Calculated properties

* Sc2NiAl8 in P4/mmm, No. 123, Zr substituting for Sc, 1 of 8 replaced: rev-vdW-DF2 (remark: doubtful: it includes the strain energy of another functional's geometry) ΔE_sub 0.0 eV
* MgRuAs in P4/nmm, neutral Mg vacancy, 24-atom cell: HISS average DOS within approximately ±0.4 eV of the Fermi level 0.319 states/eV per atom